Simulation summary

formula & symmetry & system & theory & result & experimental value \\
\hline
hexagonal Ba$_{2}$LiAuAs$_{2}$ & #187 & under biaxial strain of +1% in the (10$\bar{1}$0) plane & r2SCAN+rVV10 & density of states within about 0.2 eV of the Fermi level 0.022 states/eV per atom; energy relative to the unstrained cell 1.659 meV/atom; mean in-plane stress, positive in tension 0.966 GPa & - \\
Ti3Ga & I4/mmm & - & HISS & density of states within about 0.2 eV of the Fermi level 0.491 states/eV per atom; mean Fermi velocity 4.494 10⁵ m/s & - \\
tetragonal NiAuSn & #139 & -1.5% axial strain in the [100] direction & HISS+SOC & density of states within about 0.2 eV of the Fermi level 0.401 states/eV per atom & - \\
orthorhombic Ca$_{2}$CuO$_{3}$ & #71 & -2% axial strain in the [100] direction & optB88-vdW & density of states within about 0.2 eV of the Fermi level 0.120 states/eV per atom & - \\
cubic Zr$_{6}$GaSi & #200 & - & SG4 & density of states within about 0.2 eV of the Fermi level 1.234 states/eV per atom & - \\
orthorhombic Sn$_{3}$Si$_{6}$C & #44 & biaxially strained by +3% in the (001) plane, cell otherwise fixed & AM05 & density of states within about 0.2 eV of the Fermi level 0.147 states/eV per atom & - \\
orthorhombic MoRu & #51 & - & HSE & density of states within about 0.2 eV of the Fermi level 0.851 states/eV per atom; mean Fermi velocity 4.273 10⁵ m/s & - \\
MoV2S6 & R-3 & - & SCAN+rVV10 & density of states within about 0.2 eV of the Fermi level 0.549 states/eV per atom & - \\
Ni2Ge & P-62m & - & GGA-PBEsol & density of states within about 0.2 eV of the Fermi level 0.392 states/eV per atom & - \\
Mg4PdTl & I422 & - & HSE & density of states within about 0.2 eV of the Fermi level 0.295 states/eV per atom; elastic constant C11 52.29 GPa; elastic constant C12 74.51 GPa; elastic constant C13 31.26 GPa; elastic constant C33 105.2 GPa; elastic constant C44 17.11 GPa & - \\
zinc-blende CoN & - & -3% axial strain in the [110] direction & TM & density of states within about 0.2 eV of the Fermi level 0.737 states/eV per atom; mean Fermi velocity 4.773 10⁵ m/s; energy relative to the unstrained cell 3.443 meV/atom; uniaxial stress, positive in tension -3.991 GPa & - \\
Ni2Ru3 & R-3m & on the lattice of Ni2Cu3 & TM & density of states within about 0.2 eV of the Fermi level 1.226 states/eV per atom & - \\
tetragonal CaZnSi & #109 & - & N12 & density of states within about 0.2 eV of the Fermi level 0.484 states/eV per atom & - \\
trigonal NbWSSe$_{3}$ & #156 & under biaxial strain of -1.6% in the (0001) plane & r2SCAN+rVV10 & density of states within about 0.2 eV of the Fermi level 0.490 states/eV per atom & - \\
trigonal Zr$_{3}$S$_{3}$Se$_{2}$Te & #156 & - & BEEF-vdW & density of states within about 0.2 eV of the Fermi level 0.220 states/eV per atom & - \\
tetragonal Zr$_{2}$O & #136 & - & OFR2 & density of states within about 0.2 eV of the Fermi level 0.510 states/eV per atom & - \\
trigonal ordered TiS$_{0.5}$Se$_{0.5}$Te & #156 & - & HSE & density of states within about 0.2 eV of the Fermi level 0.320 states/eV per atom & - \\
monoclinic Bi$_{2}$Te$_{5}$ & #12 & - & LDA & density of states within about 0.2 eV of the Fermi level 0.251 states/eV per atom & - \\
orthorhombic In$_{4}$BSb$_{5}$ & #44 & - & r²SCAN & density of states within about 0.2 eV of the Fermi level 0.034 states/eV per atom & - \\
trigonal BaSi$_{2}$ & - & -0.8% axial strain in the [11$\bar{2}$0] direction & rMS-RPBEl & density of states within about 0.2 eV of the Fermi level 0.271 states/eV per atom; mean Fermi velocity 5.626 10⁵ m/s; energy relative to the unstrained cell 0.486 meV/atom; uniaxial stress, positive in tension -0.762 GPa & - \\
tetragonal PtPdSi$_{4}$ & #123 & pressure: 10 GPa & HSE & density of states within about 0.2 eV of the Fermi level 0.170 states/eV per atom & - \\
rhombohedral Nb$_{3}$Mo$_{3}$AlSn & #146 & - & optB86b-vdW & density of states within about 0.2 eV of the Fermi level 0.710 states/eV per atom & - \\
rhombohedral InAsO$_{2}$ & #166 & - & r2SCAN-L & density of states within about 0.2 eV of the Fermi level 0.152 states/eV per atom; mean Fermi velocity 10.31 10⁵ m/s & - \\
tetragonal LaZrCo$_{2}$ & #123 & - & HSE12s & density of states within about 0.2 eV of the Fermi level 0.523 states/eV per atom & - \\
cubic VRu$_{2}$Hg & #225 & pressure: 10 GPa & SCAN+rVV10 & density of states within about 0.2 eV of the Fermi level 1.035 states/eV per atom; mean Fermi velocity 2.695 10⁵ m/s & - \\
tetragonal Sc$_{2}$TiZnN & #123 & - & HSE & density of states within about 0.2 eV of the Fermi level 0.319 states/eV per atom & - \\
CdLaZnIn2 & I4mm & - & vdW-DF3-opt1 & density of states within about 0.2 eV of the Fermi level 0.271 states/eV per atom & - \\
cubic Fe$_{3}$Al & #225 & under biaxial strain of +3.6% in the (111) plane & LAK & density of states within about 0.2 eV of the Fermi level 0.683 states/eV per atom; mean Fermi velocity 3.669 10⁵ m/s; spin polarisation near the Fermi level -56.63 %; largest spin moment on one atom 2.945 μB; energy relative to the unstrained cell 26.13 meV/atom; mean in-plane stress, positive in tension 9.345 GPa & unstrained Fe3Al (Fm-3m): ordered moment 2.14 μB (for Fe, Fe I site) \\
orthorhombic La$_{4}$Cu$_{3}$Ge & #25 & - & LDA & density of states within about 0.2 eV of the Fermi level 1.110 states/eV per atom & - \\
orthorhombic SrGaSi & #47 & - & r2SCAN+SOC & density of states within about 0.2 eV of the Fermi level 0.334 states/eV per atom & - \\
hexagonal SrPdIn & #187 & - & r2SCAN+SOC & density of states within about 0.2 eV of the Fermi level 0.633 states/eV per atom; mean Fermi velocity 5.835 10⁵ m/s & - \\
moncheite (PtTe$_{2}$) & - & - & GGA-PBEsol & density of states within about 0.2 eV of the Fermi level 0.420 states/eV per atom; mean Fermi velocity 5.835 10⁵ m/s & - \\